First-principles data

- Na2KCl3(010) [Immm], 11.8 Å thick layer: PBEsol ionization potential (IP) 6.43 eV
- IrCoCl6 [C2], sheet, layer count 1: HSE06 calculated minimum vertical band gap 2.589 eV
- MoN [P3m1], neutral Mo vacancy, 36-atom cell: PBEsol DOS within ~0.4 eV of E_F 0.445 states/eV per atom
- TaK3O8 [I-42m]: HSE06 calculated max. energy gap near E_F 5.460 eV, calculated HOMO-LUMO gap 5.460 eV
- rutile cobalt fluoride, In substituting for Co, -1.6% biaxial strain in the (001) plane, 1/8 doping: PBEsol total magnetic moment per cell 20 μ_B, largest atomic spin magnetic moment 2.465 μ_B
- Sn4CuAu3(100) [C2/m], 10.8 Å thick layer: r2SCAN E_vac − E_F 4.58 eV
- In3AlS6 [R3]: PBEsol unit cell dimension a 6.436 Å, cell length c 17.25 Å
- SnTaSe4 [P-3m1], In substituting for Ta, 1 of 4 replaced: PBE+D3(BJ) unit cell dimension a 3.739 Å, cell length c 11.98 Å, average bond length at the dopant site (6 nearest neighbors) 2.748 Å, lattice volume change on a per-atom basis 3.829 %
- Cr2MoNbN2(110) [P4mm], 8.5 Å thick layer: LDA (remark: doubtful) E_vac − E_F 4.12 eV
- Ge4S3Se5 [C2], (100) surface, 5.1 Å film: HSE06@PBE calculated minimum vertical band gap 1.524 eV
- MoWGe2Si2 [Amm2], neutral Ge vacancy (next to 2 Ge, 2 Mo, 3 Si and 3 W), pure-element reservoirs, 36-atom supercell: MACE-MPA-0 (machine-learned potential) E_f 0.99 eV
- ScSrSi4(100) [I-4m2], 8.4 Å thick layer: r2SCAN surface energy per unit area 0.75 J m⁻²
- SnGe4STe4 [R3m]: PBE directionally averaged hole effective mass (harmonic mean) 0.234 mₑ
- FeB-type TiSi [Pnma], (001) surface, 7.4 Å film: LDA E_vac − E_F 4.01 eV
- Ga2SeS [P-6m2]: PBE+D3(BJ) heat of formation -0.64 eV atom⁻¹
- BaSrTi2O6 [Fm-3m]: PBEsol highest Gamma-point phonon wavenumber of the calculated cell 780.6 cm^-1
- MoSnO5 [P21/m], sheet, layer count 1: HSE06@PBE conduction band minimum below the vacuum level 5.23 eV
- Te5Se [C2], (100) surface, 17.5 Å film: HSE06@PBE calculated minimum vertical band gap 1.008 eV
- Ge2SSe [P21/m]: rev-vdW-DF2 unit cell dimension a 4.356 Å, cell length b 3.789 Å, cell length c 10.75 Å, mass per unit volume 4.796 g/cc, average distance from each atom to its closest neighbor 2.495 Å, angle β between the conventional lattice vectors a and c 90.63 °
- WMoS2Se2 [Pm], V substituting for Mo (site 2 of 2), 1 in 4: r2SCAN+D3(BJ) (remark: doubtful: the moment doesn't fit the electron count, so bands are partly filled on this k-mesh) total magnetic moment per cell 0.775 μ_B, largest atomic spin magnetic moment 0.368 μ_B
- cubic perovskite KNiF3 [Pm-3m]: HSE06 (remark: not the ground state; doubtful) calculated max. energy gap near E_F 5.244 eV [expt.: band gap = 6.2 eV (cubic perovskite, approximate value)]
- 4H-SnS2 [P63mc], P substituting for S (site 2 of 2), 1 in 16: PBE+D3(BJ) substitution energy E_sub 2.25 eV
- beta-Y2Si2O7 [C2/m], (110) surface, 5.4 Å film: HSE06@PBE calculated band-gap energy 5.36 eV
- beta-cuprous chloride(11-20), 5.7 Å thick layer: PBE ionization potential (IP) 5.54 eV
- AlGaInAs3 [Pm]: PET-OMat-S (machine-learned potential) polycrystalline longitudinal elastic wave velocity v_l 4.618 km s⁻¹, shear sound speed (polycrystalline) 2.635 km s⁻¹, Debye temperature from elastic wave velocities 296.1 K
- AuPd [R-3m]: PBE unit cell dimension a 2.875 Å, cell length c 13.92 Å
- hafnium nitride chloride, Zr substituting for Hf in a sheet, 1 of 8 replaced: LDA ionization potential (IP) 6.96 eV
- MgZnF4 [P-421m]: PBEsol+U calculated band-gap energy 5.23 eV
- Nb3CN2 [P-6m2]: PBE elastic stiffness coefficient c33 759.8 GPa, elastic stiffness coefficient c44 156.1 GPa, polycrystalline Poisson's ratio ν (Hill average) 0.245, polycrystalline longitudinal elastic wave velocity v_l 8.250 km s⁻¹, shear sound speed (polycrystalline) 4.795 km s⁻¹, Debye temperature from elastic wave velocities 709.3 K
- Nb2AsP [Imm2], Si substituting for As, 1 of 9 replaced: r2SCAN unit cell dimension a 3.378 Å, cell length b 3.420 Å, cell length c 11.59 Å, average bond length at the dopant site (6 nearest neighbors) 2.599 Å, lattice volume change on a per-atom basis -0.207 %
- r-boron nitride [R3m], sheet, 2L: HSE06@PBE (remark: doubtful) conduction band minimum below the vacuum level 0.84 eV [expt.: BN (cubic, F-43m): electron affinity = -0.3 eV]
- LaY3N4 [Cmmm], neutral Y interstitial, 32-atom cell, from the pure elements: r2SCAN (remark: doubtful: it includes the strain energy of another functional's geometry) E_f 6.12 eV